| Crystal | Symmetry | Theory | Density of states within about 0.4 eV of the Fermi energy [states/eV per atom] |
|---|---|---|---|
| ordered Hf$_{0.5}$Ti$_{0.5}$Si$_2$ | F222 | PBEsol | 0.340 |